Crystal  Symmetry  Theory  Remark  net magnetization [μB per atom]
orthorhombic Y₂SbSe  Pmmn, no. 59  DFT (r2SCAN)  -  0.00
rhombohedral PtTe  R3̄m, no. 166  rev-vdW-DF2  -  0.00
cubic Mo₃V  Fm3̄m, no. 225  DFT (r2SCAN)  -  0.00
hexagonal SnRhYb  P6̄2m, no. 189  r2SCAN+rVV10  -  0.00
trigonal Hf₆C₂N₃  P3̄1m, no. 162  DFT (r2SCAN)  -  0.00
rhombohedral Pd₅CeAs  R3̄, no. 148  DFT (r2SCAN)  -  0.00
cubic Bi₁₂Ni₄Sr  Im3̄, no. 204  OFR2  -  0.00
tetragonal Al₂Te₅  I4/m, no. 87  r2SCAN+rVV10  -  0.00
orthorhombic Ta₂ZrB₄  Immm, no. 71  DFT (r2SCAN)  -  0.00
rhombohedral CuGeAsTe  R3m, no. 160  r2SCANh  -  0.00
orthorhombic IrZrSi  Pnma, no. 62  DFT (r2SCAN)  -  0.00
monoclinic Bi₂BaO₄  C2/m, no. 12  DFT (r2SCAN)  -  0.00
trigonal Pd₈MgCa₇Te₈O₄₈  P3̄, no. 147  r2SCANh  -  0.00
tetragonal InPd₂Ho₂  P4/mbm, no. 127  DFT (r2SCAN)  4f moments left out  0.00
rock-salt cerium nitride  -  DFT (r2SCAN)  the magnetic order is undecided  0.34
orthorhombic B₃₂PN₃₁  Imm2, no. 44  HSE06+D3  -  0.00
orthorhombic Ir₅VTi₆  Cmmm, no. 65  DFT (r2SCAN)  -  0.00
monoclinic LiKTe₂  C2, no. 5  r2SCAN+rVV10  -  0.00
triclinic SnMn₇Ba₁₆I₄₈  P1̄, no. 2  r2SCAN+U+rVV10  the magnetic order is undecided  0.07
Cu6Zn3Si  P21/m  DFT (r2SCAN)  -  0.00
orthorhombic TlRbSe₃  Cmc2₁, no. 36  r2SCANh  -  0.00
tetragonal Al₂₄PtTi₇  P4/mmm, no. 123  DFT (r2SCAN)  -  0.00
hexagonal Al₃AuTa₂  P6₃/mmc, no. 194  DFT (r2SCAN)  -  0.00
cubic Gd₃Al₅O₁₂ (gadolinium aluminum garnet)  Ia3̄d, no. 230  DFT (r2SCAN)  the magnetic order is undecided  0.00